DFT results

[r²SCAN] diamond-cubic germanium (space group No. 227), B(Ge)-Fᵢ associate, expt. lattice, q = 0, sym. Cs: length of the F–B bond at the defect center in a supercell of 64 lattice sites with single-k-point sampling = 1.485 Å, net μ_spin = 0 μB